YRh2Ga (P4/mmm) / r²SCAN / permittivity at 633 nm (ε1): 4.0 / permittivity at 633 nm (ε2): 21
Zr5Ga2Sb (I4/mcm) / r²SCAN / permittivity at 633 nm (ε1): 2.6 / permittivity at 633 nm (ε2): 14